Computed values

When a neutral Rb vacancy defect (site 2 of 2) in monoclinic Rb2KTlBr4 in No. 10 (32 atoms/cell) is calculated with r2SCAN+rVV10, the net spin moment of the cell is 0.943 μB and the largest spin moment on one atom is 0.064 μB.

When Ce substituting for La (site 2 of 2) in CaLa2ZrO6 in R3 (1 in 6) is calculated with TASK, the net spin moment of the cell is 1 μB and the largest spin moment on one atom is 0.986 μB.

We ran LDA on neutral interstitial Pb in rhombohedral K2PbCr2O8 in No. 166 (26 atoms/cell) and found that its net spin moment of the cell is 2 μB and its largest spin moment on one atom is 0.836 μB.

We ran RS-DDH on a Sb substitutional on Te (site 1 of 4) in trigonal ordered InTe0.5Se0.375S0.125 in No. 156 (sublattice concentration 1/12) (remark: doubtful) and found that its net spin moment of the cell is 0.500 μB and its largest spin moment on one atom is 0.122 μB.

When an Au substitutional on Mo in molybdic oxide-II in No. 11 (sublattice concentration 1/8) is calculated with PBEsol, the net spin moment of the cell is 1 μB and the largest spin moment on one atom is 0.908 μB.

We ran HSE06 on Sn substituting for Sb (site 4 of 4) in Ga5Al2Sb7 in I-4m2 (7.14% Sn) (remark: doubtful) and found that its net spin moment of the cell is 0.000 μB and its largest spin moment on one atom is 0.000 μB.

We ran vdW-DF-C09 on As substituting for S in Hg3SSeTe in Imm2 (1 in 5) (remark: doubtful) and found that its net spin moment of the cell is 0.472 μB and its largest spin moment on one atom is 0.121 μB.

We ran r2SCAN+rVV10 on Pb substituting for Li in LiNb3O8 in Cm (1 in 4) (remark: doubtful: the moment doesn't fit the electron count, so bands are partly filled on this k-mesh) and found that its net spin moment of the cell is 0.695 μB and its largest spin moment on one atom is 0.109 μB.

When As substituting for O in SbFeO2F2 in C2/c (1 in 12) is calculated with r²SCAN (remark: doubtful: the moment doesn't fit the electron count, so bands are partly filled on this k-mesh), the net spin moment of the cell is 0.818 μB and the largest spin moment on one atom is 3.961 μB.

When a neutral Ni vacancy defect in orthorhombic Na2NiVF7 in No. 74 (44 atoms/cell) is calculated with r²SCAN (remark: not the ground state), the net spin moment of the cell is 12 μB and the largest spin moment on one atom is 1.750 μB.

When an In substitutional on Mg (site 4 of 4) in monoclinic ordered MgSe0.5Te0.5 in No. 8 (sublattice concentration 1/16) is calculated with r2SCAN+D3(BJ), the net spin moment of the cell is 1 μB and the largest spin moment on one atom is 0.253 μB.

When a neutral S vacancy defect (site 3 of 7) in monoclinic ordered Hf0.75Ti0.25S1.75Se0.25 in No. 8 (36 atoms/cell) is calculated with rVV10, the net spin moment of the cell is 1.984 μB and the largest spin moment on one atom is 0.407 μB.

We ran PBEsol on Rh substituting for Ag in AgGaTe2 in I-42d (1 in 8) (remark: doubtful: the moment doesn't fit the electron count, so bands are partly filled on this k-mesh) and found that its net spin moment of the cell is 1.18 μB and its largest spin moment on one atom is 0.492 μB.

When an Al substitutional on As in hexagonal CeNiAs in No. 187 (sublattice concentration 1/8) is calculated with PBEsol, the net spin moment of the cell is 3.704 μB, the largest spin moment on one atom is 0.437 μB, the density of states within about 0.4 eV of the Fermi level is 2.597 states/eV per atom and the spin polarisation near the Fermi level is 34.15 %.

When a Ba substitutional on Cs in trigonal ordered Cs0.5Rb0.5ZnP in No. 164 (sublattice concentration 1/4) is calculated with PBEsol (remark: doubtful), the net spin moment of the cell is 0.222 μB and the largest spin moment on one atom is 0.043 μB.

We ran LDA on a vanadium substitutional on Sn in a sheet of TiSn2S6 (V doping level: 12.5%) (remark: doubtful: the moment doesn't fit the electron count, so bands are partly filled on this k-mesh) and found that its net spin moment of the cell is 0.556 μB and its largest spin moment on one atom is 0.499 μB.

We ran BEEF-vdW on a neutral S vacancy defect (site 2 of 3) in trigonal Zr2TiS6 in No. 164 (36 atoms/cell) (remark: doubtful: the moment doesn't fit the electron count, so bands are partly filled on this k-mesh) and found that its net spin moment of the cell is 1.772 μB and its largest spin moment on one atom is 0.230 μB.

We ran r²SCAN on Si substituting for As in NaH4AsO5 in P21/m (1 in 4) and found that its net spin moment of the cell is 1 μB and its largest spin moment on one atom is 0.592 μB.

We ran r²SCAN on a Sb substitutional on Se in tetragonal K5CoSeO2 in No. 123 (sublattice concentration 1/4) and found that its net spin moment of the cell is 9 μB and its largest spin moment on one atom is 1.907 μB.

We ran vdW-DF-C09 on a neutral N antisite on the Br site in orthorhombic Li5NBr2 in No. 71 (40 atoms/cell) and found that its net spin moment of the cell is 2 μB and its largest spin moment on one atom is 0.784 μB.

When a neutral P vacancy defect (next to 3 Al and 1 Ga) in trigonal GaAl2P3 in No. 156 (24 atoms/cell) is calculated with PBEsol (remark: doubtful: the moment doesn't fit the electron count, so bands are partly filled on this k-mesh), the net spin moment of the cell is 0.776 μB and the largest spin moment on one atom is 0.049 μB.

When a Ge substitutional on P (6-fold site) in orthorhombic RbKAuP in No. 38 (sublattice concentration 1/8) is calculated with LDA (remark: doubtful: the moment doesn't fit the electron count, so bands are partly filled on this k-mesh), the net spin moment of the cell is 0.770 μB and the largest spin moment on one atom is 0.301 μB.

When neutral interstitial N in tetragonal BaBe2N2 in No. 140 (30 atoms/cell) is calculated with PBEsol, the net spin moment of the cell is 1 μB and the largest spin moment on one atom is 0.266 μB.

We ran PBEsol on Si substituting for Bi in BiCrO3 in Pnma (1 in 8) (remark: not the ground state) and found that its net spin moment of the cell is 23 μB and its largest spin moment on one atom is 2.443 μB.

When a W substitutional on Hf in cotunnite hafnium dioxide (sublattice concentration 1/8) is calculated with TASK, the net spin moment of the cell is 1.998 μB and the largest spin moment on one atom is 1.615 μB.

When a neutral Ag vacancy defect in tetragonal Rb5AgO2Te in No. 123 (36 atoms/cell) is calculated with r²SCAN, the net spin moment of the cell is 1 μB and the largest spin moment on one atom is 0.536 μB.

We ran MS-PBEl on Au substituting for Ni (next to 3 Fe and 9 Ni) in FeCo3Ni8 in P-31m (1 in 24) (remark: doubtful) and found that its net spin moment of the cell is 39.94 μB.

We ran r2SCAN+rVV10 on a F substitutional on O (site 2 of 3) in monoclinic CsTaP2O8 in No. 12 (sublattice concentration 1/24) and found that its net spin moment of the cell is 1 μB and its largest spin moment on one atom is 0.203 μB.

We ran r²SCAN on Mn3CoAl4 in P4/mmm and found that its net spin moment of the cell is 31.59 μB and its largest spin moment on one atom is 2.894 μB.

We ran TASK on Ge substituting for O (site 3 of 3) in Ba5Ta4O15 in P-3m1 (1 in 15) (remark: doubtful: the moment doesn't fit the electron count, so bands are partly filled on this k-mesh) and found that its net spin moment of the cell is 1.506 μB and its largest spin moment on one atom is 0.579 μB.

When Br substituting for S (site 3 of 4) in HfZrS2Se2 in P3m1 (1 in 12) is calculated with r²SCAN (remark: doubtful: the moment doesn't fit the electron count, so bands are partly filled on this k-mesh), the net spin moment of the cell is 0.616 μB and the largest spin moment on one atom is 0.108 μB.

When a neutral In vacancy defect (site 3 of 3) in monoclinic In3Al4P6As in No. 8 (42 atoms/cell) is calculated with PBEsol (remark: doubtful), the net spin moment of the cell is 0.499 μB and the largest spin moment on one atom is 0.195 μB.